At the r2SCAN level, the Vac$_\text{Ba}^{0}$ defect (site 2 of 2) in Ba$_{2}$LaYSe$_{4}$ (No. 10) (32-atom cell) shows a DOS near E$_{F}$ (about ±0.4 eV) of 0.372 states/eV per atom.

According to HISS, a (010)-oriented Ni$_{3}$Cu surface (No. 12) (6.2 Å film) (remark: doubtful: the run may have ended in a false, metastable or unconverged electronic or spin state) has a DOS near E$_{F}$ (about ±0.2 eV) of 0.203 states/eV per atom, a spin polarization ratio near the Fermi energy of 13.94 % and a maximum local spin moment of 0.996 Bohr magnetons.

According to r2SCAN, Co$_{5}$Pd$_{3}$ (No. 38) has an atomic volume of 12.5 Å³/atom.

At the PET-OMat-S (machine-learned potential) level, NbFeGe (No. 62) shows an atomic volume of 14.4 Å³/atom.

According to HSE12s, the (110) surface of Sr3CaZn2 (P4/mmm) (10.9 Å film) has a calculated VBM–CBM gap of 0.00 eV.

At the r2SCAN level, a (001)-oriented Mg$_{5}$Pt$_{2}$ surface (No. 15) (3.7 Å film) (remark: doubtful) shows a DOS near E$_{F}$ (about ±0.2 eV) of 0.422 states/eV per atom.

According to r2SCAN, a (010)-oriented Mg$_{2}$B surface (No. 12) (9.4 Å film) has a mean nearest-neighbour (NN) spacing of 2.394 Å, an extent of the slab's atomic coordinates along the surface normal of 8.258 Å and a shortest interatomic distance of 1.619 Å.

At the HSE06 level, Nb$_{2}$Sb$_{12}$Te$_{21}$ (No. 148) (far pair) (remark: doubtful) shows a calculated largest spacing between adjacent energy levels near the Fermi level of 0.642 eV and a calculated ε(lowest unoccupied) − ε(highest occupied) of 0.642 eV.

According to LDA, Mg$_{3}$La$_{4}$Ag (No. 123) has a DOS near E$_{F}$ (about ±0.4 eV) of 1.022 states/eV per atom.

According to r2SCAN, the Ir$_\text{Cr}^{0}$ defect in Ti$_{2}$CrIr (No. 123) (32-atom cell) has an average outward displacement of the defect's nearest neighbors of 0.034 Å and a displacement d$_{max}$ of the most displaced host atom of 0.034 Å.

According to GAM, Y$_{4}$PdNi (No. 15) (remark: doubtful: it includes the strain energy of another functional's geometry) has a formation energy of -0.17 eV per atom.

According to r2SCAN, the In$_\text{Bi}$ defect in La$_{3}$CoBi (No. 166) (1 in 7) has a lattice parameter a of 7.516 Å, a cell length c of 9.200 Å, a mean dopant-site bond length (CN = 12) of 3.716 Å and a relative change in volume per atom of -0.039 %.